Simulation summary

1. h-BN in P6₃/mmc, C_N–Al_B complex: r²SCAN binding energy Eb for Al_B⁰ + C_N⁺ -> (Al_B–C_N)⁺ (positive means attraction) 0.44 eV, binding energy Eb for Al_B⁰ + C_N⁰ -> (Al_B–C_N)⁰ (positive means attraction) -0.18 eV, binding energy Eb for Al_B⁰ + C_N⁻ -> (Al_B–C_N)⁻ (positive means attraction) -0.41 eV
2. MgH2Se2O8 in P21/c, (001) surface, ending in half a plane of Mg over O: r²SCAN occupied surface-state energy relative to the VBM 0.63 eV, mean in-plane tensile surface stress -0.4 N/m
3. monoclinic ZrCu₂Te₃ in C2/m, Hᵢ defect, in the growth environment that most promotes this defect: r2SCAN+rVV10 with HSE06 band edges defect formation energy at mid-gap 1.50 eV
4. monoclinic AgHfO₅As in C2/c, V_O defect, 4e site (0, 0.07, 0.25), in equilibrium with the decomposition products of the host: r2SCAN with HSE06 band edges (remark: further charges may be stable; The perfect crystal gains by a distortion that a defect or a carrier set off in another calculation, so it is probably unstable at 0 K, and these numbers are for the undistorted form) defect formation energy at mid-gap 2.84 eV
5. orthorhombic GaLaSr₂O₅ in Fmmm, Li_Sr defect, Wyckoff position 8g (0.17, 0, 0), chemical potential limit giving the lowest defect formation energy: r2SCAN with HSE06 band edges charge-state +1 formation energy (EF at the VB maximum) 1.10 eV, charge-state 0 formation energy (EF at the VB maximum) 1.45 eV, charge-state -1 formation energy (EF at the VB maximum) 2.31 eV
6. orthorhombic CrB₄ in Pnnm, dilute Te solute: r²SCAN (remark: it replaces B) solution enthalpy at the solid solubility limit 7.62 eV, volume change 15.6 Å³ per solute atom
7. MoO2(NO3)2 in P21/c, (10-1) surface, ending in half a plane of O over N, 2 O, O, Mo, O, half a plane of O and 2 O: r2SCAN+rVV10 computed surface bandgap Eg 3.20 eV
8. cubic Cr₂ZnTe₄ (111) surface in Fd-3m, outermost layer a half layer of Cr, subsurface Zn: r2SCAN+rVV10 E_vac − EF 4.71 eV